Computed values

| formula | space group | system | method | remark | result |
|---|---|---|---|---|---|
| TiPtAl5 | P4/mmm | - | LDA | - | electronic DOS in a window of about ±0.2 eV centered on the Fermi energy 0.488 states/eV per atom |
| Mo2Si3C5 | #160 | -0.5% axial strain in the [0001] direction | r2SCAN | - | electronic DOS in a window of about ±0.2 eV centered on the Fermi energy 0.303 states/eV per atom; elastic strain energy 0.389 meV/atom; uniaxial stress σ (positive in tension) -2.153 GPa |
| OsSc2Mg3 | #123 | - | PBEsol | - | electronic DOS in a window of about ±0.2 eV centered on the Fermi energy 0.419 states/eV per atom |
| CoRu2 | #194 | - | optPBE-vdW | - | electronic DOS in a window of about ±0.2 eV centered on the Fermi energy 1.403 states/eV per atom; near-EF spin polarization 7.02 %; highest spin magnetic moment among all atomic sites 0.866 μB |
| SrMn2Bi2 | P-3m1 | - | r2SCAN | not the ground state | electronic DOS in a window of about ±0.2 eV centered on the Fermi energy 0.262 states/eV per atom; near-EF spin polarization -66.15 %; highest spin magnetic moment among all atomic sites 4.639 μB |
| hcp potassium | #194 | - | LDA | - | electronic DOS in a window of about ±0.2 eV centered on the Fermi energy 0.727 states/eV per atom; average Fermi velocity 7.785 10⁵ m/s |
| Ni2Ru2Mo | #107 | +4.5% [001]/[110] shear strain | WC | - | electronic DOS in a window of about ±0.2 eV centered on the Fermi energy 1.188 states/eV per atom |
| D1a Ni4Mo | - | - | PBEsol | - | electronic DOS in a window of about ±0.2 eV centered on the Fermi energy 1.030 states/eV per atom; direction-averaged ωp 3.249 eV; c-axis Drude plasma frequency 3.738 eV; ρ × λ (directional average) 10.33 10⁻¹⁶ Ω m²; in-plane ρ0 × λ (⊥ c) 11.56 10⁻¹⁶ Ω m²; ρλ product along [001] 8.516 10⁻¹⁶ Ω m² |
| ordered Hf0.5Zr0.5Cu2 | #216 | - | PBEsol | - | electronic DOS in a window of about ±0.2 eV centered on the Fermi energy 1.275 states/eV per atom; isotropic shear modulus μ (Hill approximation) 44.65 GPa; polycrystalline Young's modulus (Hill) 121.6 GPa; elastic stiffness c11 196.8 GPa; elastic stiffness c12 121.9 GPa; elastic stiffness c44 50.23 GPa |
| MoW2Ta | #6 | - | optB86b-vdW | - | electronic DOS in a window of about ±0.2 eV centered on the Fermi energy 0.388 states/eV per atom; average Fermi velocity 7.576 10⁵ m/s |
| diiron silicide (Fe2Si) | #164 | +2.25% [0001]/[11-20] shear strain | SCAN+rVV10 | doubtful | electronic DOS in a window of about ±0.2 eV centered on the Fermi energy 0.270 states/eV per atom; near-EF spin polarization 80.31 %; highest spin magnetic moment among all atomic sites 2.747 μB |
| Au2ZnGa2 | P-3m1 | on the lattice of Pt2ZnGa2 | HSE12s | - | electronic DOS in a window of about ±0.2 eV centered on the Fermi energy 0.162 states/eV per atom |
| YHfB4 | #47 | - | LDA | - | electronic DOS in a window of about ±0.2 eV centered on the Fermi energy 0.200 states/eV per atom |
| AlSc3O | #65 | - | LDA | - | electronic DOS in a window of about ±0.2 eV centered on the Fermi energy 0.527 states/eV per atom |
| PdZn3N | Pm-3m | - | HSE06 | - | electronic DOS in a window of about ±0.2 eV centered on the Fermi energy 0.312 states/eV per atom; isotropic shear modulus μ (Hill approximation) 30.59 GPa; polycrystalline Young's modulus (Hill) 84.47 GPa; elastic stiffness c11 147.8 GPa; elastic stiffness c12 103.1 GPa; elastic stiffness c44 37.74 GPa |
| InSc2YN | #123 | +0.75% axial strain in the [110] direction | MS-B86bl | - | electronic DOS in a window of about ±0.2 eV centered on the Fermi energy 0.485 states/eV per atom; elastic strain energy 0.481 meV/atom; uniaxial stress σ (positive in tension) 1.528 GPa |